First-principles data

1. diamond cubic Si [Fd-3m], Ga on Si's site next to a vacancy of Si, charge -1, spin 1, about C3v symmetry, nucleus: Si with 4 Si at 2.36 to 2.37 Å, 3.97 Å from the atom with the most spin, mean of 6 alike: PBEsol on HSE06 geometries (remark: the isotropic part lacks core polarization) isotropic ²⁹Si hyperfine coupling a -9.48 MHz, axial ²⁹Si hyperfine coupling b (A∥ = a + 2b) -1.81 MHz